Computed values

Formula & Space group & Case & Method & Remark & Result \\
\hline
orthorhombic NbInSn & Cmcm & - & DFT-r2SCAN & - & volume 21 Å3/atom \\
Ba2Ca2As2O & I4/mmm & - & DFT-PBEsol & - & E$_{form}$ -1.8 eV/atom \\
orthorhombic Ag$_3$NbS$_2$Se$_2$ & Cmm2 & - & DFT-r2SCAN & - & E$_{form}$ -0.5 eV/atom \\
monoclinic AuGeAs$_2$ & C2/m & +1% equibiaxial strain in (100) & DFT (LDA) & - & DOS within ~0.2 eV of E$_F$ 0.329 states/eV per atom; Fermi velocity averaged over the Fermi surface 8.791 10⁵ m/s \\
tetragonal Zr$_2$Au$_3$ & P4/nmm & - & DFT-HSE06 & - & DOS within ~0.2 eV of E$_F$ 0.305 states/eV per atom \\
monoclinic Cu$_2$In$_2$Te$_3$S & C2 & - & DFT-PBEsol & - & E$_{form}$ -0.3 eV/atom \\
rhombohedral VSn$_2$S$_3$Se$_3$ & R3 & - & PBEsol+DMFT & - & largest long-lived d-shell local moment in the paramagnetic state 0.389 μB; maximum instantaneous local moment of a d shell 1.833 μB; quasiparticle mass enhancement factor m*/m$_b$ 1.271 \\
orthorhombic LiGaSi$_2$O$_6$ & C222 & - & DFT-PBEsol & - & calculated energy band gap 4.4 eV \\
rhombohedral ordered Si$_{0.3}$Ge$_{0.7}$ & R3m & +1% equibiaxial strain in (0001) & AM05 & - & E(ε) − E(0) 2.421 meV per atom; ⟨σ$_∥$⟩ (tension positive) 1.731 GPa \\
monoclinic Cd$_2$SnSe$_3$S & Cm & - & DFT-r2SCAN & - & maximum zone-centre vibrational frequency of the computational cell 328.4 cm⁻¹; alloy formation enthalpy from the I$\bar{4}$2m parent compounds Cd$_2$SnSe$_4$ and Cd$_2$SnS$_4$ 1.583 meV per atom \\
rhombohedral ordered Sn$_{0.2}$Ge$_{0.8}$ & R3m & +1.6% [0001] uniaxial strain & DFT-PBEsol & without LO-TO splitting & highest phonon wavenumber at q = 0 (without LO–TO splitting) 267 cm⁻¹ \\
tetragonal BaZrN$_2$ & I$\bar{4}$2d & - & r2SCAN+rVV10 & doubtful: it includes the strain energy of another functional's geometry & relative energy vs. the P4/nmm polymorph 92.22 meV per atom \\
Sr2AgP & R-3m & - & TM & - & E$_{form}$ -0.6 eV/atom \\
monoclinic Ca$_2$CdI$_6$ & C2/m & - & rVV10 & - & m$_h$* (harmonic average over directions) 0.576 m_0; G$_H$ 8.30 GPa; VRH Young's modulus 21.46 GPa; isotropic Poisson ratio (VRH) 0.293 \\
Hf2WAu & P4/mmm & - & DFT-r2SCAN & - & lowest Γ-point phonon frequency excluding acoustic modes (imaginary reported as negative) 93.32 cm⁻¹ \\
monoclinic Ag$_2$HgGeSe$_3$Te & Cm & external pressure of 1 GPa & HSE12 & - & calculated smallest valence-to-conduction band gap at the same k-point 0.785 eV \\
Au2CuSbSe4 & I-42m & - & DFT-PBEsol & - & DOS within ~0.2 eV of E$_F$ 0.467 states/eV per atom \\
hexagonal RbIF$_2$ & P6$_3$/mmc & - & PET-MAD-S 1.6 (machine-learned potential) & - & E$_{form}$ -2.1 eV/atom \\
monoclinic RbAgAu$_2$Se$_2$ & C2/m & - & DFT-r2SCAN & - & volume 30 Å3/atom \\
Ag4Ge2TeS5 & Cm & - & DFT-PBEsol & - & volume 23 Å3/atom \\
SnGe3Si6 & Imm2 & +3% biaxial strain in the (100) plane, other dimensions held & DFT-r2SCAN & - & lowest Γ-point phonon frequency excluding acoustic modes (imaginary reported as negative) 61.98 cm⁻¹ \\
tetragonal CsNaMg$_2$As$_2$ & P4mm & - & DFT-r2SCAN & - & calculated smallest valence-to-conduction band gap at the same k-point 1.284 eV \\
rhombohedral ScNbC$_2$ & R$\bar{3}$m & using the TiNbC$_2$ cell parameters & DFT (LDA) & - & calculated energy band gap 0.0 eV \\
rhombohedral Mg$_5$Ag & R32 & - & DFT-PBEsol & - & volume 20 Å3/atom \\